First-principles data

Within ωB97M-V/C-PCM//B3LYP-D4, the aqueous cleavage of the Si-O bond of Si(OPO(OH)2)(OSiH3)2-OSiH3 (a cluster model of SiO2) by HF2⁻ (3 further explicit waters, etchant at 1 mol/L, associative path) (remark: this method missed its lab check; the change with temperature is unreliable) is found to have a log10 of the Eyring rate per bond in s⁻¹ (80 °C, 1 mol/L of etchant) of 8.2. Within r2SCAN+rVV10, the etch step *Hf + *OH + HCl(g) → *Hf-Cl + H2O(g) (HCl turning OH into H2O) on monoclinic HfO2(001) after amination, with 3.8 bridging NH2 and 3.8 bridging OH per nm² (1.06 nm² cell) (remark: other bonds change too; the surface is metastable, as it has a lower form) is found to have a zero-point correction to the reaction energy (from the separated reactants to the separated products) of 0.03 eV.